DFT results

compound  case  theory  remark  result
amorphous indium-zinc oxide (2:1 In:Zn)  O atom (bonded to 2 In and 2 Zn at 1.97 to 2.41 Å), quenched, defect-free, sample ID 5  r2SCAN with semicore states  such values missed their lab check; a learned potential made the glass  C_Q (e²qQ/h) of ¹⁷O -2.45 MHz
amorphous In-Ga oxide (In:Ga = 1:2)  O atom (bonded to 1 In and 2 Ga; 2.90 Å from the defect) at interstitial H (charge -1; as H on metal; nearest metals Ga at 1.5 Å, Ga at 2.8 Å, Ga at 3.0 Å, Ga at 3.3 Å and In at 3.4 Å)  HSE06 on r2SCAN geometries  such values missed their lab check; a learned potential made the glass; usually not the lowest form at this charge  C_Q (e²qQ/h) of ¹⁷O 5.18 MHz
a-InGaZnO (In:Ga:Zn = 3:1:1)  O atom (bonded to 3 In at 2.07 to 2.11 Å), quenched, defect-free, sample ID 8  r2SCAN with semicore states  such values missed their lab check; a learned potential made the glass  C_Q (e²qQ/h) of ¹⁷O 4.35 MHz
amorphous In-Ga-Zn oxide (In:Ga:Zn = 4:1:1)  O atom (bonded to 1 In and 2 Ga at 1.83 to 2.12 Å), defect-free, quenched sample 5  r2SCAN with semicore states  such values missed their lab check; a learned potential made the glass  C_Q (e²qQ/h) of ¹⁷O 3.89 MHz
a-InGaZnO (In:Ga:Zn = 1:4:1)  O atom (bonded to 2 Ga and 1 Zn; 2.95 Å from the defect) at interstitial H (charge -1; as H on metal; nearest metals Ga at 1.7 Å, Zn at 1.9 Å, Zn at 2.6 Å, Ga at 3.1 Å and Ga at 3.3 Å)  LAK on r2SCAN geometries  such values missed their lab check; a learned potential made the glass; usually not the lowest form at this charge  C_Q (e²qQ/h) of ¹⁷O 4.23 MHz
amorphous indium-gallium oxide (1:1 In:Ga)  O atom (bonded to 2 In and 2 Ga at 1.92 to 2.48 Å), quenched, defect-free, sample ID 7  r2SCAN with semicore states  such values missed their lab check; a learned potential made the glass  C_Q (e²qQ/h) of ¹⁷O 3.38 MHz
amorphous indium-zinc oxide (1:3 In:Zn)  O atom (bonded to 4 Zn; 3.97 Å from the defect) at interstitial H (charge +1; as a hydroxyl; nearest metals Zn at 2.3 Å, Zn at 2.4 Å, Zn at 2.5 Å, Zn at 2.8 Å and In at 3.3 Å)  HSE06 on r2SCAN geometries  such values missed their lab check; a learned potential made the glass; includes a lasting rearrangement of the glass  C_Q (e²qQ/h) of ¹⁷O 2.57 MHz
a-InGaZnO (In:Ga:Zn = 2:1:3)  O atom (bonded to 2 In and 2 Zn; 3.31 Å from the defect) at an O vacancy (charge 0; the missing O was bonded to 3 In and 1 Zn; nearest metals In at 1.9 Å, Zn at 2.3 Å, In at 2.4 Å, In at 2.5 Å and Zn at 2.8 Å)  LAK on r2SCAN geometries  such values missed their lab check; a learned potential made the glass; it may ionize in a larger cell  C_Q (e²qQ/h) of ¹⁷O -2.26 MHz
a-InGaZnO (In:Ga:Zn = 1:1:4)  O atom (bonded to 4 Zn; 2.65 Å from the defect) at interstitial H (charge -1; as H on metal; nearest metals Zn at 1.9 Å, In at 1.9 Å, Zn at 2.2 Å, Zn at 2.5 Å and Zn at 3.2 Å)  r2SCAN meta-GGA  such values missed their lab check; a learned potential made the glass; usually not the lowest form at this charge; includes a lasting rearrangement of the glass  C_Q (e²qQ/h) of ¹⁷O 1.54 MHz; quadrupole asymmetry parameter η 0.45
a-InGaZnO (In:Ga:Zn = 5:1:6)  O atom (bonded to 1 In, 1 Ga and 1 Zn; to 1 In, 1 Ga and 2 Zn without the defect; 2.04 Å from the defect) at interstitial H (charge -1; as a hydroxyl; nearest metals Zn at 2.3 Å, In at 2.5 Å, Ga at 2.8 Å, In at 3.0 Å and Zn at 3.2 Å)  HSE06 on r2SCAN geometries  such values missed their lab check; a learned potential made the glass; it may ionize in a larger cell; metals trap two of the electrons, and in HSE06 such forms are almost never as stable as charge +1; includes a lasting rearrangement of the glass  C_Q (e²qQ/h) of ¹⁷O 4.70 MHz
a-InGaZnO (In:Ga:Zn = 3:2:1)  O atom (bonded to 3 In at 2.00 to 2.07 Å), quenched, defect-free, sample ID 5  r2SCAN with semicore states  such values missed their lab check; a learned potential made the glass  C_Q (e²qQ/h) of ¹⁷O 5.97 MHz
a-InGaZnO (In:Ga:Zn = 1:2:1)  O atom (bonded to 1 In, 1 Ga and 1 Zn; 3.78 Å from the defect) at an O vacancy holding one H (charge +1; as H on metal; the missing O was bonded to 1 In and 2 Ga; nearest metals Ga at 1.7 Å, In at 2.7 Å, Ga at 2.9 Å, Ga at 3.0 Å and Zn at 3.1 Å)  HSE06 on r2SCAN geometries  such values missed their lab check; a learned potential made the glass  C_Q (e²qQ/h) of ¹⁷O -5.23 MHz
amorphous gallium-zinc oxide (1:5 Ga:Zn)  O atom (bonded to 4 Zn at 1.94 to 2.05 Å), quenched, defect-free, sample ID 5  r2SCAN with semicore states  such values missed their lab check; a learned potential made the glass  C_Q (e²qQ/h) of ¹⁷O -2.43 MHz
underdense amorphous InGaZnO<sub>4</sub> of density 5.53 g/cm³  O atom (bonded to 2 In and 1 Ga; 2.88 Å from the defect) at an O vacancy with one H 2.2 Å away (charge -1; as H on metal; the missing O was bonded to 2 In and 1 Ga; the metals nearest to the vacant site are In at 1.4 Å, In at 1.9 Å, Ga at 2.9 Å, Zn at 3.0 Å and Ga at 3.1 Å)  r2SCAN meta-GGA  such values missed their lab check; a learned potential made the glass; it may ionize in a larger cell; metals trap two of the electrons, and in HSE06 such forms are almost never as stable as charge +1  C_Q (e²qQ/h) of ¹⁷O 3.89 MHz; quadrupole asymmetry parameter η 0.59
amorphous gallium-zinc oxide (2:1 Ga:Zn)  O atom (bonded to 2 Ga and 2 Zn; 3.46 Å from the defect) at interstitial H (charge -1; as H on metal; nearest metals Ga at 1.6 Å, Ga at 2.0 Å, Ga at 2.5 Å, Ga at 3.1 Å and Zn at 3.4 Å)  HSE06 on r2SCAN geometries  such values missed their lab check; a learned potential made the glass; usually not the lowest form at this charge  C_Q (e²qQ/h) of ¹⁷O -3.92 MHz
amorphous gallium-zinc oxide (1:1 Ga:Zn)  O atom (bonded to 1 Ga and 3 Zn; 3.19 Å from the defect) at an O vacancy (charge +2; the missing O was bonded to 2 Ga and 1 Zn; nearest metals Ga at 2.0 Å, Ga at 2.4 Å, Zn at 2.7 Å, Ga at 3.5 Å and Ga at 3.7 Å)  HSE06 on r2SCAN geometries  such values missed their lab check; a learned potential made the glass  C_Q (e²qQ/h) of ¹⁷O 3.61 MHz
amorphous indium-gallium oxide (1:5 In:Ga)  O atom (bonded to 1 In and 2 Ga; 3.26 Å from the defect) at an O vacancy holding one H (charge +1; as H on metal; the missing O was bonded to 3 Ga; nearest metals Ga at 1.8 Å, Ga at 2.0 Å, Ga at 2.1 Å, Ga at 3.1 Å and Ga at 3.6 Å)  r2SCAN meta-GGA  such values missed their lab check; a learned potential made the glass  C_Q (e²qQ/h) of ¹⁷O 5.75 MHz; quadrupole asymmetry parameter η 0.28
a-InGaZnO (In:Ga:Zn = 2:3:1)  O atom (neighbours Ga at 1.87 Å (which has 5 O), Ga at 1.92 Å (4 O), Zn at 2.05 Å (5 O); 2.42 Å from the defect) at an O vacancy holding one H (charge -1; as H on metal; the missing O was bonded to 1 In, 2 Ga and 1 Zn; nearest metals Zn at 1.6 Å, Ga at 2.0 Å, Ga at 2.1 Å, In at 2.5 Å and Ga at 2.9 Å)  HSE06 on r2SCAN geometries  such values missed their lab check; a learned potential made the glass; it may ionize in a larger cell; metals trap two of the electrons, and in HSE06 such forms are almost never as stable as charge +1  C_Q (e²qQ/h) of ¹⁷O 5.85 MHz; quadrupole asymmetry parameter η 0.19
amorphous indium-gallium oxide (2:1 In:Ga)  O atom (bonded to 2 In and 1 Ga; to 3 In and 1 Ga without the defect; 1.81 Å from the defect) at interstitial H (charge -1; as a hydroxyl; nearest metals In at 2.4 Å, In at 2.5 Å, In at 2.5 Å, In at 2.9 Å and Ga at 3.2 Å)  LAK on r2SCAN geometries  such values missed their lab check; a learned potential made the glass; it may ionize in a larger cell; metals trap two of the electrons, and in HSE06 such forms are almost never as stable as charge +1; includes a lasting rearrangement of the glass  C_Q (e²qQ/h) of ¹⁷O 3.91 MHz
amorphous In-Ga-Zn oxide (In:Ga:Zn = 1:3:6)  O atom (bonded to 5 Zn; to 4 Zn without the defect; 3.12 Å from the defect) at an O vacancy (charge 0; the missing O was bonded to 1 Ga and 2 Zn; nearest metals Zn at 1.3 Å, Ga at 1.6 Å, Ga at 2.8 Å, Zn at 2.9 Å and Zn at 3.4 Å)  r2SCAN meta-GGA  such values missed their lab check; a learned potential made the glass  C_Q (e²qQ/h) of ¹⁷O 1.19 MHz; quadrupole asymmetry parameter η 0.81
amorphous In2O3  O atom (bonded to 4 In; 3.91 Å from the defect) at interstitial H (charge +1; as a hydroxyl; nearest metals In at 2.4 Å, In at 2.4 Å, In at 2.5 Å, In at 2.7 Å and In at 3.5 Å)  r2SCAN meta-GGA  such values missed their lab check; a learned potential made the glass; the structure isn't a minimum in HSE06  C_Q (e²qQ/h) of ¹⁷O -1.47 MHz; quadrupole asymmetry parameter η 0.84
amorphous In-Zn oxide (In:Zn = 1:5)  O atom (bonded to 4 Zn; 3.45 Å from the defect) at an O vacancy (charge +2; the missing O was bonded to 4 Zn; nearest metals Zn at 1.7 Å, Zn at 2.4 Å, Zn at 2.7 Å, Zn at 2.9 Å and In at 3.1 Å)  r2SCAN meta-GGA  such values missed their lab check; a learned potential made the glass; includes a lasting rearrangement of the glass  C_Q (e²qQ/h) of ¹⁷O 1.67 MHz; quadrupole asymmetry parameter η 0.47
amorphous indium-zinc oxide (1:2 In:Zn)  O atom (bonded to 4 Zn at 1.97 to 1.98 Å), quenched, defect-free, sample ID 5  LAK on r2SCAN geometries  such values missed their lab check; a learned potential made the glass  C_Q (e²qQ/h) of ¹⁷O 1.54 MHz
amorphous Ga<sub>2</sub>O<sub>3</sub> (a-Ga<sub>2</sub>O<sub>3</sub>)  O atom (bonded to 3 Ga; 2.60 Å from the defect) at interstitial H (charge -1; as H on metal; nearest metals Ga at 1.7 Å, Ga at 1.9 Å, Ga at 2.8 Å, Ga at 3.2 Å and Ga at 3.3 Å)  HSE06 on r2SCAN geometries  such values missed their lab check; a learned potential made the glass; usually not the lowest form at this charge  C_Q (e²qQ/h) of ¹⁷O 6.44 MHz